DFT results

r²SCAN run on ScAl3O6 in Ia-3 finished: heat of formation = -3.33 eV per atom